HSEsol gives Cu incorporated on the Ni sublattice (next to 3 Fe and 9 Ni) in Co3 Fe3 Ni4 [No. 156] (25% Cu) an electronic density of states near the Fermi level (within about 0.4 eV) of 0.457 states/eV per atom, a spin polarization near the Fermi level of -54.28 %, a net magnetic moment of the simulation cell (spin only) of 16.21 μB and a largest on-site spin moment of 3.077 μB. r2SCAN gives Sn incorporated on the In sublattice (site 2 of 2) in Al1 As8 In7 [No. 119] (1 in 14) a unit-cell edge length a of 8.600 Å, a lattice parameter c of 12.11 Å, an average distance from the impurity site to the 4 nearest atoms of 2.650 Å and a volumetric strain based on volume per atom of 1.018 %. HISS gives a neutral missing Au atom (6-fold site) in Ag1 Au7 Ga2 Sb2 [No. 139] (24-atom cell) an electronic density of states near the Fermi level (within about 0.4 eV) of 0.338 states/eV per atom. optB88-vdW gives an ultrathin sheet of Br1 H1 I1 Y1 [No. 186] (2 layers) (remark: doubtful) an electron affinity of 2.8 eV. BEEF-vdW predicts that the (010) surface of monoclinic Ba₂BiSbO₆ (9.0 Å film) has an electron affinity of 4.2 eV. BLYP gives the (010) surface of SrAg2GaSn [Imm2] (9.0 Å film) (remark: doubtful: it includes the strain energy of another functional's geometry) a γ_surf of 0.5 J/m^2. HSE06 predicts that Nb substituting for W in WSi2O6 [C2/c] (1 in 4) has a computed largest gap near EF of 2.196 eV. OFR2 gives Ga1 La1 Pd2 [No. 194] (remark: doubtful: it includes the strain energy of another functional's geometry) an E_f of -0.8 eV atom⁻¹.